DFT results

Task: estimate the r²SCAN result for AlZn2PdPt2Ti3 (space group Amm2).
Answer: near-Fermi-level density of states (DOS, window half-width ≈ 0.2 eV) 0.585 states/eV per atom